Calculated properties

[DFT-r2SCAN] Li4(BH4)Cl3 (P6_3cm, hexagonal): heat of formation = -1.21 eV/atom
[DFT-r2SCAN] BaZn5 (P6/mmm, hexagonal): heat of formation = -0.18 eV/atom
[DFT-r2SCAN] PbInCl3 (R3c, rhombohedral): heat of formation = -1.19 eV/atom
[DFT-r2SCAN] PdB (Fm-3m): heat of formation = 0.43 eV/atom